DFT results

GeSiCSn (space group P3m1); RPBE; electronic density of states near the Fermi level (within about 0.2 eV) 0.054 states/eV per atom
ferrous sulfide (space group Pnma), (0 0 1)-oriented surface, 11.1 Å thin film; WC (remark: doubtful); electronic density of states near the Fermi level (within about 0.2 eV) 0.798 states/eV per atom
PdTiSi2 (space group P21/m); vdW-DF-cx; electronic density of states near the Fermi level (within about 0.2 eV) 0.328 states/eV per atom
TiZrGeSi3 (space group C2); DFT (PBEsol); electronic density of states near the Fermi level (within about 0.2 eV) 0.353 states/eV per atom
cesium, (110)-oriented slab, ≈8 Å thick, Cs → Ba substitution at the outermost Cs sites; r2SCAN+D3(BJ); electronic density of states near the Fermi level (within about 0.2 eV) 1.769 states/eV per atom
Al4Ni3 (space group C2/m), (0 0 1)-oriented surface, 9.1 Å thin film; DFT (PBE) (remark: doubtful); electronic density of states near the Fermi level (within about 0.2 eV) 0.558 states/eV per atom
CeZnSbO (space group P4/nmm), (100) surface, 6.1 Å film; DFT (PBEsol) (remark: doubtful); electronic density of states near the Fermi level (within about 0.2 eV) 1.598 states/eV per atom
HfTiN2 (space group P4/nmm), (100) surface, 4.7 Å film; rev-vdW-DF2; electronic density of states near the Fermi level (within about 0.2 eV) 0.527 states/eV per atom
AlAgAu (space group R3m), (11-20)-oriented surface, 7.4 Å thin film; DFT (PBEsol); electronic density of states near the Fermi level (within about 0.2 eV) 0.308 states/eV per atom
Pd2SiGe (space group Pmc21), (0 1 0)-oriented surface, 12.3 Å thin film; DFT (PBEsol); electronic density of states near the Fermi level (within about 0.2 eV) 0.422 states/eV per atom
CoPtNi (space group P3m1); DFT (PBEsol); electronic density of states near the Fermi level (within about 0.2 eV) 1.158 states/eV per atom; ⟨vF⟩ 3.314 10⁵ m/s; spin polarization P close to the Fermi level -70.02 %; maximum site-projected spin moment 1.800 Bohr magnetons
cobalt monoboride (space group Pnma), (0 1 0)-oriented surface, 6.1 Å thin film; DFT (PBEsol) (remark: doubtful); electronic density of states near the Fermi level (within about 0.2 eV) 0.384 states/eV per atom
Nb2C, (100) film, about 11 Å thick, with W for the outermost Nb; DFT (r2SCAN); electronic density of states near the Fermi level (within about 0.2 eV) 0.564 states/eV per atom
PbPd2Y2 (space group P4/mbm), (1 0 0)-oriented surface, 11.6 Å thin film; DFT (LDA) (remark: doubtful); electronic density of states near the Fermi level (within about 0.2 eV) 0.532 states/eV per atom
marcasite iron ditelluride (space group Pnnm), (0 0 1)-oriented surface, 9.7 Å thin film; DFT (LDA) (remark: doubtful); electronic density of states near the Fermi level (within about 0.2 eV) 1.003 states/eV per atom
L12 PtFe3 (space group Pm-3m), (1 1 1)-oriented surface, 4.3 Å thin film; DFT (PBE); electronic density of states near the Fermi level (within about 0.2 eV) 1.237 states/eV per atom; spin polarization P close to the Fermi level -71.60 %; maximum site-projected spin moment 2.850 Bohr magnetons
AlGaCo2, (110)-oriented slab, ≈8 Å thick, Al → Zn substitution at the outermost Al sites; DFT (PBE); electronic density of states near the Fermi level (within about 0.2 eV) 0.836 states/eV per atom; spin polarization P close to the Fermi level -22.79 %; maximum site-projected spin moment 0.296 Bohr magnetons
BiCuOTe (space group P4/nmm), (1 0 0)-oriented surface, 6.0 Å thin film; DFT (r2SCAN) (remark: doubtful); electronic density of states near the Fermi level (within about 0.2 eV) 0.175 states/eV per atom
θ-Ga2Cu, (0 0 1)-oriented surface, 5.8 Å thin film; DFT (PBEsol); electronic density of states near the Fermi level (within about 0.2 eV) 0.494 states/eV per atom
TiZrSi4 (space group F222), (1 1 0)-oriented surface, 6.4 Å thin film; DFT (PBEsol); electronic density of states near the Fermi level (within about 0.2 eV) 0.542 states/eV per atom
AgIn (space group P3m1), (11-20) surface, 9.8 Å film; DFT (PBE); electronic density of states near the Fermi level (within about 0.2 eV) 0.325 states/eV per atom
NbSiAs (space group P4/nmm), (100) surface, 8.7 Å film; DFT (PBEsol); electronic density of states near the Fermi level (within about 0.2 eV) 0.493 states/eV per atom
Au3Pd (space group I4/mmm), (1 0 0)-oriented surface, 4.1 Å thin film; DFT (PBEsol); electronic density of states near the Fermi level (within about 0.2 eV) 0.498 states/eV per atom
hcp Cu (space group P63/mmc), (10-10) surface, 8.7 Å film; DFT (r2SCAN); electronic density of states near the Fermi level (within about 0.2 eV) 0.350 states/eV per atom
ZrNbC2 (space group R-3m), (11-20) surface, 9.6 Å film; DFT (r2SCAN); electronic density of states near the Fermi level (within about 0.2 eV) 0.361 states/eV per atom
TaCs2Cl6 (space group Fm-3m); DFT (r2SCAN); electronic density of states near the Fermi level (within about 0.2 eV) 1.016 states/eV per atom
Al2CoIr, (110)-oriented slab, ≈8 Å thick, Al → Ag substitution at the outermost Al sites; DFT (r2SCAN); electronic density of states near the Fermi level (within about 0.2 eV) 0.450 states/eV per atom; spin polarization P close to the Fermi level -10.30 %; maximum site-projected spin moment 1.973 Bohr magnetons
NaFeAs (space group P4/nmm); DFT (r2SCAN); electronic density of states near the Fermi level (within about 0.2 eV) 0.459 states/eV per atom
nickel monoaluminide, (110)-oriented slab, ≈10 Å thick, Al → Sn substitution at the outermost Al sites; DFT (PBE); electronic density of states near the Fermi level (within about 0.2 eV) 0.545 states/eV per atom
CoRh, (100)-oriented slab, t_film ≈ 8 Å, surface ∥ parent {0001}_hex, Ni replacing the outermost Co; DFT (PBEsol); electronic density of states near the Fermi level (within about 0.2 eV) 1.530 states/eV per atom; spin polarization P close to the Fermi level -10.71 %; maximum site-projected spin moment 1.889 Bohr magnetons
Mo4Ti3 (space group C2/m), (1 1 0)-oriented surface, 8.5 Å thin film; optB88-vdW; electronic density of states near the Fermi level (within about 0.2 eV) 1.270 states/eV per atom
In (space group I4/mmm), (001) surface, 6.9 Å film; PW91 (remark: doubtful); electronic density of states near the Fermi level (within about 0.2 eV) 0.550 states/eV per atom